We ran SCAN on YLuAl2O6 in P-3m1 and found that its onset of strong absorption (10 per μm) is 5.780 eV, its reflectance at 589 nm is 9.988 %, its refractive index at 589 nm is 1.924, its extinction coefficient at 589 nm is 0.000, its refractive index at 193 nm is 2.433 and its extinction coefficient at 193 nm is 0.359. We ran r2SCAN+D3(BJ) on InAl3S4 in P63mc and found that its onset of strong absorption (10 per μm) is 3.073 eV, its reflectance at 589 nm is 20.89 %, its refractive index at 589 nm is 2.684, its extinction coefficient at 589 nm is 0.000, its refractive index at 193 nm is 2.647 and its extinction coefficient at 193 nm is 1.862. Experiment gives PbTiO3 (tetragonal, P4mm) a refractive index of 2.75 (at 589 nm). When rhombohedral lead(II) titanate in R$\bar{3}$c, No. 167 is calculated with HSE06 hybrid DFT, the onset of strong absorption (10 per μm) is 4.078 eV, the reflectance at 589 nm is 19.67 %, the refractive index at 589 nm is 2.594, the extinction coefficient at 589 nm is 0.000, the refractive index at 193 nm is 2.637 and the extinction coefficient at 193 nm is 1.706. We ran r2SCAN+rVV10 on monoclinic Ag$_2$MgGeSe$_4$ in C2, No. 5 and found that its onset of strong absorption (10 per μm) is 1.922 eV, its reflectance at 589 nm is 31.61 %, its refractive index at 589 nm is 3.178, its extinction coefficient at 589 nm is 1.063, its refractive index at 193 nm is 2.403 and its extinction coefficient at 193 nm is 1.791. We ran SCAN on monoclinic silver disilicate in P2/c, No. 13 (remark: doubtful: the cell may not be fully relaxed) and found that its onset of strong absorption (10 per μm) is 2.116 eV, its reflectance at 589 nm is 19.31 % and its extinction coefficient at 589 nm is 0.464. When rhombohedral ordered Ga$_{0.6}$Al$_{0.4}$P$_{0.8}$Sb$_{0.2}$ in R3m, No. 160 (-0.75% biaxial strain in the (11-20) plane) is calculated with r2SCAN meta-GGA, the onset of strong absorption (10 per μm) is 2.641 eV, the reflectance at 589 nm is 31.67 %, the refractive index at 589 nm is 3.572, the extinction coefficient at 589 nm is 0.079, the refractive index at 193 nm is 1.505 and the extinction coefficient at 193 nm is 2.793. We ran HSE06 hybrid DFT on monoclinic BiZnMgSbN$_4$ in Pc, No. 7 (+2% biaxial strain in the (001) plane, other dimensions held) and found that its onset of strong absorption (10 per μm) is 2.379 eV, its reflectance at 589 nm is 28.41 %, its refractive index at 589 nm is 3.283, its extinction coefficient at 589 nm is 0.003, its refractive index at 193 nm is 2.082 and its extinction coefficient at 193 nm is 1.521. We ran r2SCAN meta-GGA on LiNbCoAl in F-43m (-0.8% uniaxial strain along [110]) and found that its onset of strong absorption (10 per μm) is 1.427 eV, its reflectance at 589 nm is 68.12 %, its refractive index at 589 nm is 6.926, its extinction coefficient at 589 nm is 4.907, its refractive index at 193 nm is 2.054 and its extinction coefficient at 193 nm is 1.940. We ran HSE06 hybrid DFT on orthorhombic TlRb$_2$PO$_4$ in Imm2, No. 44 and found that its onset of strong absorption (10 per μm) is 5.284 eV, its reflectance at 589 nm is 6.861 %, its refractive index at 589 nm is 1.710, its extinction coefficient at 589 nm is 0.000, its refractive index at 193 nm is 2.141 and its extinction coefficient at 193 nm is 0.600. When monoclinic ordered HgSe$_{0.75}$S$_{0.25}$ in Pm, No. 6 is calculated with MVS, the onset of strong absorption (10 per μm) is 3.045 eV, the refractive index at 589 nm is 2.938, the extinction coefficient at 589 nm is 0.032, the refractive index at 193 nm is 1.536 and the extinction coefficient at 193 nm is 1.975. When AgBC4N4 in P-43m (+1.6% biaxial strain in the (001) plane, other dimensions held) is calculated with DFT (PBEsol), the onset of strong absorption (10 per μm) is 4.222 eV, the reflectance at 589 nm is 7.565 %, the refractive index at 589 nm is 1.759, the extinction coefficient at 589 nm is 0.000, the refractive index at 193 nm is 2.123 and the extinction coefficient at 193 nm is 0.108. We ran TPSS on zircon-type ScVO4 in I41/amd and found that its onset of strong absorption (10 per μm) is 3.730 eV, its reflectance at 589 nm is 18.02 %, its refractive index at 589 nm is 2.475, its extinction coefficient at 589 nm is 0.000, its refractive index at 193 nm is 2.619 and its extinction coefficient at 193 nm is 1.519. When Ga7P2As3Sb2 in Cm is calculated with r2SCAN+rVV10, the onset of strong absorption (10 per μm) is 2.097 eV, the reflectance at 589 nm is 39.06 %, the refractive index at 589 nm is 4.276, the extinction coefficient at 589 nm is 0.478, the refractive index at 193 nm is 1.201 and the extinction coefficient at 193 nm is 2.667. When Pb2CuInO3S in P4/nmm is calculated with r2SCAN meta-GGA, the onset of strong absorption (10 per μm) is 1.934 eV, the reflectance at 589 nm is 28.65 %, the refractive index at 589 nm is 3.195, the extinction coefficient at 589 nm is 0.562, the refractive index at 193 nm is 1.971 and the extinction coefficient at 193 nm is 1.940. In experiments on AgInTe2 (chalcopyrite, I-42d), the refractive index is 3.4. When monoclinic silver indium ditelluride in P2$_1$, No. 4 is calculated with HSE06 hybrid DFT, the onset of strong absorption (10 per μm) is 1.785 eV, the reflectance at 589 nm is 30.11 %, the refractive index at 589 nm is 3.316, the extinction coefficient at 589 nm is 0.593, the refractive index at 193 nm is 1.665 and the extinction coefficient at 193 nm is 2.148. We ran mBJ on tetragonal Al$_2$IrCoBe$_8$ in P$\bar{4}$m2, No. 115 (at 6 GPa) and found that its onset of strong absorption (10 per μm) is 1.127 eV, its reflectance at 589 nm is 49.67 %, its refractive index at 589 nm is 4.707, its extinction coefficient at 589 nm is 2.200, its refractive index at 193 nm is 2.070 and its extinction coefficient at 193 nm is 2.607. We ran SCAN+rVV10 on monoclinic PbSn$_3$O$_8$ in Pm, No. 6 (-2% biaxial strain in the (001) plane) and found that its onset of strong absorption (10 per μm) is 2.686 eV, its reflectance at 589 nm is 17.49 %, its refractive index at 589 nm is 2.405, its extinction coefficient at 589 nm is 0.256, its refractive index at 193 nm is 1.958 and its extinction coefficient at 193 nm is 0.633. We ran r2SCAN meta-GGA on BeNa2GeS4 in I-4 (on the lattice of BeAg2GeS4) and found that its onset of strong absorption (10 per μm) is 3.946 eV, its reflectance at 589 nm is 15.29 %, its refractive index at 589 nm is 2.284, its extinction coefficient at 589 nm is 0.000, its refractive index at 193 nm is 2.432 and its extinction coefficient at 193 nm is 1.407. We ran DD-PBE0 on rhombohedral LiNaGeTeO$_6$ in R3, No. 146 (on the lattice of NaLiTiTeO6) and found that its onset of strong absorption (10 per μm) is 6.842 eV, its reflectance at 589 nm is 6.759 %, its refractive index at 589 nm is 1.703, its extinction coefficient at 589 nm is 0.000, its refractive index at 193 nm is 2.030 and its extinction coefficient at 193 nm is 0.035. When Mg2Sn3ZnO6 in Pm is calculated with r2SCAN-L, the onset of strong absorption (10 per μm) is 2.049 eV, the reflectance at 589 nm is 27.24 %, the refractive index at 589 nm is 3.050, the extinction coefficient at 589 nm is 0.604, the refractive index at 193 nm is 1.587 and the extinction coefficient at 193 nm is 1.310. When tetragonal ordered Ba$_{0.5}$Ca$_{0.5}$MoO$_4$ in I$\bar{4}$, No. 82 is calculated with SCAN, the onset of strong absorption (10 per μm) is 4.400 eV, the reflectance at 589 nm is 13.55 %, the refractive index at 589 nm is 2.165, the extinction coefficient at 589 nm is 0.000, the refractive index at 193 nm is 2.107 and the extinction coefficient at 193 nm is 0.616. When orthorhombic Sb$_2$SO$_6$ in Ccce, No. 68 (on the lattice of Sb2SeO6) is calculated with HSE06 hybrid DFT, the onset of strong absorption (10 per μm) is 4.073 eV, the reflectance at 589 nm is 14.50 %, the refractive index at 589 nm is 2.230, the extinction coefficient at 589 nm is 0.000, the refractive index at 193 nm is 2.280 and the extinction coefficient at 193 nm is 1.387. We ran HSE06+D3(BJ) on trigonal InSbSSe$_2$ in P3m1, No. 156 (-1% uniaxial strain along [11-20]) and found that its onset of strong absorption (10 per μm) is 1.947 eV, its reflectance at 589 nm is 45.05 %, its refractive index at 589 nm is 4.925, its extinction coefficient at 589 nm is 0.864, its refractive index at 193 nm is 1.061 and its extinction coefficient at 193 nm is 1.941. We ran GW (G0W0@HSE06) on orthorhombic CdPb$_3$Se$_4$ in Amm2, No. 38 (at 1 GPa) and found that its onset of strong absorption (10 per μm) is 1.969 eV, its reflectance at 589 nm is 45.77 %, its refractive index at 589 nm is 5.048, its refractive index at 193 nm is 1.165 and its extinction coefficient at 193 nm is 1.954. We ran PBE0-1/3 on monoclinic CdLi$_4$N$_2$ in C2/m, No. 12 (+1.2% biaxial strain in the (0001) plane) and found that its onset of strong absorption (10 per μm) is 4.066 eV, its reflectance at 589 nm is 15.76 %, its refractive index at 589 nm is 2.317, its refractive index at 193 nm is 1.820 and its extinction coefficient at 193 nm is 1.311. When monoclinic CdZnMg$_4$O$_6$ in C2, No. 5 is calculated with r2SCAN meta-GGA, the onset of strong absorption (10 per μm) is 4.367 eV, the reflectance at 589 nm is 9.739 %, the refractive index at 589 nm is 1.907, the extinction coefficient at 589 nm is 0.000, the refractive index at 193 nm is 2.080 and the extinction coefficient at 193 nm is 0.440. When tetragonal MnMg$_7$O$_8$ in P4/mmm, No. 123 (-0.5% uniaxial strain along [110]) is calculated with r2SCAN meta-GGA, the onset of strong absorption (10 per μm) is 5.731 eV, the reflectance at 589 nm is 7.861 %, the refractive index at 589 nm is 1.779, the extinction coefficient at 589 nm is 0.000, the refractive index at 193 nm is 2.069 and the extinction coefficient at 193 nm is 0.291. When HfO3 in Cmcm (+1% biaxial strain in the (010) plane) is calculated with HSE06+D3(BJ), the onset of strong absorption (10 per μm) is 7.973 eV, the reflectance at 589 nm is 9.575 %, the refractive index at 589 nm is 1.896, the extinction coefficient at 589 nm is 0.000, the refractive index at 193 nm is 2.186 and the extinction coefficient at 193 nm is 0.024. We ran DFT (PBEsol) on tetragonal Ba$_5$As$_2$OSe in P4/mmm, No. 123 and found that its onset of strong absorption (10 per μm) is 1.454 eV, its reflectance at 589 nm is 29.90 %, its refractive index at 589 nm is 2.886, its extinction coefficient at 589 nm is 1.169, its refractive index at 193 nm is 1.518 and its extinction coefficient at 193 nm is 1.884. We ran TASK on rhombohedral NbCu$_3$Se$_3$Te in R3m, No. 160 and found that its onset of strong absorption (10 per μm) is 2.344 eV, its reflectance at 589 nm is 28.89 %, its refractive index at 589 nm is 3.324, its extinction coefficient at 589 nm is 0.034, its refractive index at 193 nm is 1.932 and its extinction coefficient at 193 nm is 1.454. Experimentally, unstrained ZnSrF4 (I41/a) has a refractive index of 1.455 (at 589 nm, mean index of uniaxial crystal). We ran DFT (PBEsol) on scheelite-type ZnSrF$_4$ (+1.5% biaxial strain in the (100) plane) and found that its onset of strong absorption (10 per μm) is 6.148 eV, its reflectance at 589 nm is 4.556 %, its refractive index at 589 nm is 1.543, its extinction coefficient at 589 nm is 0.000, its refractive index at 193 nm is 1.730 and its extinction coefficient at 193 nm is 0.181. When orthorhombic ordered ZnSe$_{0.5}$S$_{0.5}$ in Pmc2$_1$, No. 26 is calculated with HLE17, the onset of strong absorption (10 per μm) is 3.969 eV, the reflectance at 589 nm is 16.86 %, the refractive index at 589 nm is 2.393, the extinction coefficient at 589 nm is 0.000, the refractive index at 193 nm is 2.123 and the extinction coefficient at 193 nm is 1.856.